First-principles data

Compound, Space group, Functional, Result
Li3CuF7, Cm, r2SCAN, energy above the convex hull 73 meV/atom; cohesion energy 3.64 eV atom⁻¹; crystallographic density D_x 3.02 g/cm^3
LaFeCo2, R-3m, r2SCAN, elastic constant C11 140 GPa; elastic constant C12 92.9 GPa; elastic constant C13 37.5 GPa; elastic constant C33 157 GPa; elastic constant C44 10.9 GPa; elastic constant C14 6.3 GPa